Calculated properties

Calculations on LiScHfZrS6 [C2, monoclinic] with r2SCAN+rVV10 yield a crystal density of 4.02 g/cm3, an energy relative to competing phases of 8 meV atom⁻¹ and a cohesive energy of 5.59 eV atom⁻¹.
With DFT-r2SCAN, we obtain for NaCa3SbO6 [R-3c, rhombohedral] a crystal density of 4.20 g/cm3, an energy relative to competing phases of -3 meV atom⁻¹ and a cohesive energy of 5.06 eV atom⁻¹.
With r2SCAN+rVV10, we obtain for Bi15Te22 [Cm, monoclinic] (spin-unpolarized) a crystal density of 6.38 g/cm3, a cohesive energy of 2.72 eV atom⁻¹ and a N(E_F) of 0.17 per eV per atom.
With DFT-r2SCAN, we obtain for KHf3TiN5 [R3m, rhombohedral] a crystal density of 9.21 g/cm3, an energy relative to competing phases of 43 meV atom⁻¹, a cohesive energy of 6.55 eV atom⁻¹ and a N(E_F) of 0.16 per eV per atom.
With r2SCAN+rVV10, we obtain for Ca9CdSiAs10 [P-6, hexagonal] a crystal density of 3.53 g/cm3, an energy relative to competing phases of 462 meV atom⁻¹, a cohesive energy of 3.40 eV atom⁻¹ and a N(E_F) of 0.18 per eV per atom.
Calculations on Ca9CdO10 [C2/m, monoclinic] with DFT-r2SCAN yield a crystal density of 3.84 g/cm3, an energy relative to competing phases of 0 meV atom⁻¹ and a cohesive energy of 5.44 eV atom⁻¹.
With DFT-r2SCAN, we obtain for NaBiS2 [Ccc2] a crystal density of 5.14 g/cm3, an energy relative to competing phases of 9 meV atom⁻¹ and a cohesive energy of 3.19 eV atom⁻¹.
With DFT-r2SCAN, we obtain for Co6GeSi [P-3m1] a crystal density of 8.58 g/cm3, an energy relative to competing phases of 104 meV atom⁻¹, a cohesive energy of 4.66 eV atom⁻¹ and a N(E_F) of 0.72 per eV per atom.
With r2SCAN+U, we obtain for LiTi7V7O24(SO4) [P1, triclinic] a crystal density of 3.78 g/cm3 and an energy relative to competing phases of 98 meV atom⁻¹.
With DFT-r2SCAN, we obtain for Pd4Pb [R-3m, rhombohedral] a crystal density of 12.75 g/cm3, an energy relative to competing phases of 15 meV atom⁻¹, a cohesive energy of 4.08 eV atom⁻¹ and a N(E_F) of 0.69 per eV per atom.
With r2SCAN+rVV10, we obtain for K4Na14Ba9O18 [P4mm, tetragonal] a crystal density of 4.29 g/cm3, an energy relative to competing phases of 10 meV atom⁻¹ and a cohesive energy of 3.95 eV atom⁻¹.
With DFT-r2SCAN, we obtain for Ba4Ce3O9(O2) [P-1, triclinic] a crystal density of 6.11 g/cm3, an energy relative to competing phases of 26 meV atom⁻¹ and a cohesive energy of 6.03 eV atom⁻¹.
Calculations on Mg3Ti13C8 [Pm-3m, cubic] with DFT-r2SCAN yield a crystal density of 4.06 g/cm3, an energy relative to competing phases of 119 meV atom⁻¹, a cohesive energy of 5.92 eV atom⁻¹ and a N(E_F) of 0.52 per eV per atom.
With r2SCAN+rVV10, we obtain for La6As2Te3Se [C2/m] a crystal density of 6.39 g/cm3, an energy relative to competing phases of 2 meV atom⁻¹, a cohesive energy of 5.44 eV atom⁻¹ and a N(E_F) of 0.42 per eV per atom.
Calculations on Ba3GeO4 [P-4, tetragonal] with DFT-r2SCAN yield a crystal density of 5.74 g/cm3, an energy relative to competing phases of 62 meV atom⁻¹ and a cohesive energy of 5.19 eV atom⁻¹.
Calculations on Hf35TlSn3GeC28Sb10 [R3, rhombohedral] with DFT-r2SCAN yield a crystal density of 10.07 g/cm3, an energy relative to competing phases of 25 meV atom⁻¹, a cohesive energy of 7.00 eV atom⁻¹ and a N(E_F) of 0.17 per eV per atom.
Calculations on Ni3Ta7O20 [Cmm2, orthorhombic] with DFT-r2SCAN yield a crystal density of 8.56 g/cm3, an energy relative to competing phases of 68 meV atom⁻¹, a cohesive energy of 6.89 eV atom⁻¹ and a N(E_F) of 0.20 per eV per atom.
With r2SCAN+rVV10, we obtain for K3Al11O18 [C2, monoclinic] a crystal density of 3.16 g/cm3, an energy relative to competing phases of 57 meV atom⁻¹ and a cohesive energy of 6.09 eV atom⁻¹.
With SCAN, we obtain for silver subfluoride (Ag2F) [P-3m1, trigonal] a crystal density of 8.86 g/cm3 and a N(E_F) of 0.11 per eV per atom. When it is measured, the density is 8.57 g/cm³.
Calculations on PdBi3 [C2/c, monoclinic] with DFT-r2SCAN yield a crystal density of 11.01 g/cm3, an energy relative to competing phases of 44 meV atom⁻¹, a cohesive energy of 2.85 eV atom⁻¹ and a N(E_F) of 0.39 per eV per atom.
With r2SCAN+rVV10, we obtain for LiZnSnSbO6 [R3] a crystal density of 6.34 g/cm3 and an energy relative to competing phases of 25 meV atom⁻¹.
With BEEF-vdW, we obtain for GdInTeO6 [P321] a crystal density of 6.59 g/cm3.
Calculations on HfTeSe [C2/m, monoclinic] with r2SCAN+rVV10 yield a crystal density of 7.53 g/cm3 and a cohesive energy of 5.22 eV atom⁻¹.
Calculations on Fe2W2MoO12 [P-1, triclinic] with r2SCAN+U yield a crystal density of 4.35 g/cm3 and an energy relative to competing phases of 29 meV atom⁻¹.